| formula | space group | case | method | bond distance r_Ti–Al (bond with the largest elongation, shear strain 0%) [Å] | bond distance r_Ti–Al (bond with the largest elongation, shear strain 1.4%) [Å] | bond distance r_Ti–Al (bond with the largest elongation, shear strain 3.5%) [Å] | bond distance r_Ti–Al (bond with the largest elongation, shear strain 7%) [Å] | bond distance r_Ti–Al (bond with the largest elongation, shear strain 10.5%) [Å] | bond distance r_Ti–Al (bond with the largest elongation, shear strain 14%) [Å] |
|---|---|---|---|---|---|---|---|---|---|
| TiAl3 | I4/mmm | D022 structure, in shear on (001) along [110], other stresses relaxed | r²SCAN | 2.869 | 2.884 | 2.909 | 2.954 | 3.003 | 3.057 |